First-principles data

As1 Ga2 N1 [Cm] by r2SCAN meta-GGA -> N(E) within ~0.4 eV of EF 0.036 states/eV per atom
Mo1 S4 V1 [P-6m2], neutral missing S atom (next to 3 V), 24 atoms/cell by DFT (PBE) -> N(E) within ~0.4 eV of EF 0.241 states/eV per atom, M_tot per cell 0.000 μ_B, largest single-site spin moment (m_max) 0.001 μ_B
ζ′-Au5Sn, substitutional Pb impurity at the Sn site, 1 in every 4 substituted by DFT (PBEsol) (remark: doubtful) -> N(E) within ~0.4 eV of EF 0.255 states/eV per atom
Mo1 Se4 Ti1 [P-6m2], substitutional Nb impurity at the Ti site, 25% Nb doping by r²SCAN+D3(BJ) -> N(E) within ~0.4 eV of EF 0.330 states/eV per atom
As1 P1 Si1 Zn1 [R3m], neutral As on the Zn site, 28 atoms/cell by DFT-LDA -> N(E) within ~0.4 eV of EF 0.176 states/eV per atom
S2 V1, substitutional Bi impurity at the vanadium site in a sheet, 1 in every 12 substituted by DFT (PBEsol) -> N(E) within ~0.4 eV of EF 0.559 states/eV per atom
Hf1 N3 Ti2 [P-3m1], substitutional C impurity at the N site (next to 6 Ti), 1 in every 12 substituted by DFT (PBEsol) -> N(E) within ~0.4 eV of EF 0.345 states/eV per atom
C15b Be5Au, substitutional Si impurity at the Be site (6-fold site), 20% Si doping by DFT (PBE) -> N(E) within ~0.4 eV of EF 0.271 states/eV per atom
L21 Co2CrSi by DFT-LDA -> N(E) within ~0.4 eV of EF 0.829 states/eV per atom, spin polarization P close to the Fermi level 47.45 %, largest single-site spin moment (m_max) 1.867 μ_B
Cu1 La2 Pd1 Sb4 [P-4m2] by DFT (PBEsol) -> N(E) within ~0.4 eV of EF 0.460 states/eV per atom
Hg1 Y2 Zn1 [Fm-3m] by DFT (PBE) -> N(E) within ~0.4 eV of EF 0.920 states/eV per atom, ħω_p (directional average) 3.673 eV, orientation-averaged ρλ product 13.63 10⁻¹⁶ Ω m², excess enthalpy over a mechanical mixture of Pm-3m YZn and Pm-3m YHg 10.91 meV atom⁻¹
CuCr2S4 [I41/amd] by vdW-DF-C09 -> N(E) within ~0.4 eV of EF 0.396 states/eV per atom, spin polarization P close to the Fermi level 79.88 %, largest single-site spin moment (m_max) 2.563 μ_B